First-principles data

formula; theory; remark; ΔEr (each adsorbed species calculated separately) [eV]
conversion of surface-bound cyclo[CCH(O)CHCHCHCH] to cyclo[CCCH(O)CHCHCH] by O adatoms, with OH* as co-product, on Ru(10-11); optB88-vdW//rev-vdW-DF2; not checked against measurements; 0.57